| Compound | Symmetry | Case | Method | Remark | Substitutional energy [eV] |
|---|---|---|---|---|---|
| Mg₅Sb | No. 65 | lithium incorporated on the magnesium sublattice (Li(Mg)) (site 2 of 3), substitution level 1/30 | r2SCAN+rVV10 | doubtful: it includes the strain energy of another functional's geometry | -0.35 |
| Ge₂Si₅C | No. 38 | boron incorporated on the carbon sublattice (B(C)), substitution level 1/4 | DFT-PBEsol | - | -1.43 |
| Bi₂SrO₄ | No. 12 | yttrium incorporated on the strontium sublattice (Y(Sr)), substitution level 1/4 | HSE06+D3(BJ) | - | -0.67 |
| CoTa₄P | No. 97 | carbon incorporated on the phosphorus sublattice (C(P)), substitution level 1/4 | PET-OMat-S (machine-learned potential) | - | 2.61 |
| Mo₃TaSe₇Te | No. 1 | phosphorus incorporated on the selenium sublattice (P(Se)) (site 1 of 7), substitution level 1/14 | r2SCAN+D3(BJ)-ATM+SOC | doubtful: it includes the strain energy of another functional's geometry | 1.27 |
| ZnCu₂SiS₂Te₂ | No. 42 | iodine incorporated on the tellurium sublattice (I(Te)), substitution level 1/8 | DFT-r2SCAN | - | 1.09 |
| YSc2In3Te6 | C2/m | Sb substituting for Te (site 1 of 2), 1 in 18 | DFT-HSE06 | - | 1.16 |
| SrZrPI | R3m | Ca substituting for Sr, 1 in 7 | DFT-HSE06 | doubtful: it includes the strain energy of another functional's geometry | 0.01 |